DFT results

PET-OMat-S (machine-learned potential) predicts that MgCd3Zn3Se7 (R3m) (+3% biaxial strain in the (0001) plane) has a volume of 27.8 Å³ per atom.